[r²SCAN+rVV10] Sc3C2Cl (space group P-3m1): modulus of elasticity in shear = 76 GPa, modulus of elasticity = 185 GPa
[DFT (r2SCAN)] LiBiO3 (space group R3c), element: O: surface oxygen vacancy formation energy = -1.02 eV
[DFT (r2SCAN)] GaZr4N3 (space group P63/mmc): density ρ = 7.03 g/cc, decomposition energy (negative if stable) = 33 meV per atom, E_coh per atom = 6.61 eV/atom, density of states at the Fermi level = 0.24 per eV per atom
[hybrid DFT (HSE06)] TlGeAsO6 (space group P2/m): calculated energy gap = 2.4 eV
[vdW-DF-cx] TiTe3(10-1) surface (space group P21/m): E_vac − EF = 4.8 eV
[DFT (r2SCAN)] LiCu15InB15S32(01-1) surface (space group P1) (remark: may be polar): surface energy per unit area = 0.3 J m⁻²
[DFT (r2SCAN)] Pb3CdRu4O14 (space group R-3m) (remark: the magnetic order is undecided): maximum local magnetic moment = 1.08 μ_B, Js = 0.00 T, magnitude of the spin polarization at the Fermi level = 0.00 %
[r²SCAN+U] Sr6CuFe2WO14 (space group C2): volume = 13 A^3/atom
[DFT-PBEsol] Ti3C (space group R-3m): heat of formation = -0.5 eV/atom
[DD-RSH-CAM with spin-orbit coupling] GeSiSe4 (space group P21): calculated DD-RSH-CAM minimum direct gap minus fundamental gap = 0.26 eV
[DFT (r2SCAN)] InAl4N5 (space group P21): density ρ = 4.32 g/cc, decomposition energy (negative if stable) = 18 meV per atom, E_coh per atom = 5.38 eV/atom
[DFT (r2SCAN)] Nb4WSb4O19 (space group Cc): total magnetic moment per atom = 0.0 μB per atom